Computed values

crystal  case  functional  remark  result
protonolysis reaction Al(CH3)(OH)Cl(g) + H2O(g) → Al(OH)2Cl(g) + CH4(g)  -  transition-state theory with Eckart tunneling on ωB97M-V//ωB97X-D3(BJ)  this method missed its lab check on rates  log10 per-collision reaction probability (HPL, 100 °C) -4.3; log10 per-collision reaction probability (HPL, 200 °C) -4.3; log10 per-collision reaction probability (HPL, 300 °C) -4.3; log10 per-collision reaction probability (HPL, 400 °C) -4.3
the gas-phase oxidative addition Rh(CH2CHCH2)(CO) + N2H4 → Rh(CH2CHCH2)(NH2)2(CO)  -  transition-state theory with Eckart tunneling on ωB97M-V//ωB97X-D3(BJ)  this method missed its lab check on rates; spin-contaminated; may be far slower at low pressure  log10 per-collision reaction probability (HPL, 100 °C) -16.1; log10 per-collision reaction probability (HPL, 200 °C) -13.9; log10 per-collision reaction probability (HPL, 300 °C) -12.4; log10 per-collision reaction probability (HPL, 400 °C) -11.2
gas-phase oxidative-addition pathway from Rh(CH2CHCH2)(CO)2 + SiHCl3 to RhH(CH2CHCH2)(SiCl3)(CO)2  -  transition-state theory with Eckart tunneling on ωB97M-V//ωB97X-D3(BJ)  this method missed its lab check on rates; overstated, as the saddle lies below the reactants; may be far slower at low pressure  log10 per-collision reaction probability (HPL, 100 °C) -6.1; log10 per-collision reaction probability (HPL, 200 °C) -6.1; log10 per-collision reaction probability (HPL, 300 °C) -6.1; log10 per-collision reaction probability (HPL, 400 °C) -6.1
gas-phase addition of NH3 to W((CH3)3CN)2(N(CH3)2)2 giving W((CH3)3CNH)((CH3)3CN)(N(CH3)2)2(NH2)  -  transition-state theory with Eckart tunneling on ωB97M-V//ωB97X-D3(BJ)  not checked against measurements; may be far slower at low pressure  log10 per-collision reaction probability (HPL, 100 °C) -17.3; log10 per-collision reaction probability (HPL, 200 °C) -15.0; log10 per-collision reaction probability (HPL, 300 °C) -13.3; log10 per-collision reaction probability (HPL, 400 °C) -12.1
protonolysis reaction TaF5(g) + PH3(g) → Ta(PH2)F4(g) + HF(g)  -  transition-state theory with Eckart tunneling on ωB97M-V//ωB97X-D3(BJ)  this method missed its lab check on rates  log10 per-collision reaction probability (HPL, 100 °C) -21.1; log10 per-collision reaction probability (HPL, 200 °C) -17.5; log10 per-collision reaction probability (HPL, 300 °C) -15.1; log10 per-collision reaction probability (HPL, 400 °C) -13.4
bimolecular gas-phase exchange MoHCl4 + SiH4 → MoH2Cl3 + SiH3Cl  -  transition-state theory with Eckart tunneling on ωB97M-V//ωB97X-D3(BJ) (ωB97X-V for some structures)  not checked against measurements  log10 per-collision reaction probability (HPL, 100 °C) -10.5; log10 per-collision reaction probability (HPL, 200 °C) -9.3; log10 per-collision reaction probability (HPL, 300 °C) -8.4; log10 per-collision reaction probability (HPL, 400 °C) -7.8
the gas-phase protolysis WH2Cp2 + CH3CH(CH3)OH → WH(CH3CH(CH3)O)Cp2 + H2  -  transition-state theory with Eckart tunneling on ωB97M-V//ωB97X-D3(BJ)  this method missed its lab check on rates  log10 per-collision reaction probability (HPL, 100 °C) -37.7; log10 per-collision reaction probability (HPL, 200 °C) -31.1; log10 per-collision reaction probability (HPL, 300 °C) -26.7; log10 per-collision reaction probability (HPL, 400 °C) -23.6
the gas-phase abstraction CrO2Cl2 + SiH3 → CrO2Cl + SiH3Cl  -  transition-state theory with Eckart tunneling on ωB97M-V//ωB97X-D3(BJ)  not checked against measurements; overstated, as the saddle lies below the reactants  log10 per-collision reaction probability (HPL, 100 °C) -2.9; log10 per-collision reaction probability (HPL, 200 °C) -3.0; log10 per-collision reaction probability (HPL, 300 °C) -3.1; log10 per-collision reaction probability (HPL, 400 °C) -3.1
addition channel of the gas-phase MoO2Cl2 + GeH4 reaction leading to Mo(GeH3O)(OH)Cl2  -  transition-state theory with Eckart tunneling on ωB97M-V//ωB97X-D3(BJ)  not checked against measurements; needs a change of spin, so may be far slower; may be far slower at low pressure; a path in another spin may be far faster  base-10 logarithm of the high-pressure-limit probability of reaction per collision on the singlet potential energy surface at 100 °C -29.0; base-10 logarithm of the high-pressure-limit probability of reaction per collision on the singlet potential energy surface at 200 °C -23.7; base-10 logarithm of the high-pressure-limit probability of reaction per collision on the singlet potential energy surface at 300 °C -20.3; base-10 logarithm of the high-pressure-limit probability of reaction per collision on the singlet potential energy surface at 400 °C -17.9
protonolysis reaction MoCl3I2(g) + HI(g) → MoCl2I3(g) + HCl(g)  -  transition-state theory with Eckart tunneling on ωB97M-V//ωB97X-D3(BJ)  this method missed its lab check on rates  log10 per-collision reaction probability (HPL, 100 °C) -9.8; log10 per-collision reaction probability (HPL, 200 °C) -8.6; log10 per-collision reaction probability (HPL, 300 °C) -7.9; log10 per-collision reaction probability (HPL, 400 °C) -7.4
the gas-phase protolysis Ta(NH2)Cl4 + NH3 → Ta(NH2)2Cl3 + HCl  -  transition-state theory with Eckart tunneling on ωB97M-V//ωB97X-D3(BJ)  this method missed its lab check on rates  log10 per-collision reaction probability (HPL, 100 °C) -10.5; log10 per-collision reaction probability (HPL, 200 °C) -9.2; log10 per-collision reaction probability (HPL, 300 °C) -8.3; log10 per-collision reaction probability (HPL, 400 °C) -7.6
gas-phase silylation Sc(acac)3 + SiH4 → Sc(SiH3)(acac)2 + Hacac  Hacac: acetylacetone (enol), acac: acetylacetonate  transition-state theory with Eckart tunneling on ωB97M-V//ωB97X-D3(BJ)  not checked against measurements  log10 per-collision reaction probability (HPL, 100 °C) -34.1; log10 per-collision reaction probability (HPL, 200 °C) -27.9; log10 per-collision reaction probability (HPL, 300 °C) -23.8; log10 per-collision reaction probability (HPL, 400 °C) -20.9